When TaW7 (I4/mmm) is calculated with r²SCAN, the volume is 16.1 Å³/atom.